Computed values

| formula | symmetry | experimental value | functional | theoretical band gap Eg [eV] |
|---|---|---|---|---|
| C₁₄H₂₂Cl₄N₄ | #2 | - | HSE06 | 4.0 |
| TlPuH₂Cl₈ | #2 | - | HSE06 | 1.8 |
| BaZnIrO₅ | #15 | - | HSE06 | 1.6 |
| CdZnGe₂P₄ | #82 | - | GW (G0W0@r2SCAN) | 1.9 |
| Rb₄NaTl₃Br₈ | #166 | - | HSE06 | 4.3 |
| Na₂CaHfH₈ | #82 | - | HSE06 | 3.5 |
| LaAu₂Zn₃ | #191 | - | r²SCAN | 0.0 |
| Mg₂Pd₆B | #225 | - | r²SCAN | 0.0 |
| Tl₂MoBr₆ | #87 | - | HSE06 | 0.9 |
| Sr2CeRhO6 | P21/c | - | HSE06 | 1.6 |
| KLiPdF₆ | #149 | - | r²SCAN | 2.8 |
| Sr₂SnSe₃F₂ | #62 | Sr2SnSe3F2 (orthorhombic): band gap = 2.24 eV | HSE06 | 2.5 |
| Ti₂Nb₈Rh | #12 | - | r²SCAN | 0.0 |
| KAgMnBr₄ | #11 | - | HSE06 | 3.9 |
| La3CmO4Cl4 | Pmm2 | - | HSE06 | 5.6 |
| LiCoP2O7 | P21 | - | HSE06 | 2.9 |